DFT results

compound	space group	system	method	remark	highest phonon wavenumber at q = 0 (without LO–TO splitting) [cm^-1]
ReSi	#198	-	PBEsol	without LO-TO splitting	448
SnCdGeO₄	#26	-	r²SCAN	without LO-TO splitting	672
Ge5SSeTe3	Cm	+2% biaxial strain in the (001) plane, other dimensions held	r²SCAN	without LO-TO splitting	258
AlB₃P₂Bi₂	#35	-	LDA	without LO-TO splitting	700
RuTa₅	#65	+3% strain applied along the [100] axis	PET-OMat-S (machine-learned potential)	without LO-TO splitting	191
chalcopyrite MgSiAs₂	-	-0.8% (100) biaxial strain	PBEsol	without LO-TO splitting	393
InAg₂	#63	+1.5% (001) biaxial strain	HSE06	without LO-TO splitting	154
PdSO₄	#15	-	PBEsol	without LO-TO splitting	1108
monoclinic Mo₂HfO₈	#15	+2% (001) biaxial strain	r²SCAN	without LO-TO splitting	1027
AuAgNa₂Se₂	#187	-	r²SCAN	without LO-TO splitting	185
Cu₃Mg₂S₄Te	#160	+3% strain along [0001], no Poisson relaxation	PBEsol	without LO-TO splitting	389
Rb₃AsO₄	#173	-	r²SCAN	without LO-TO splitting	801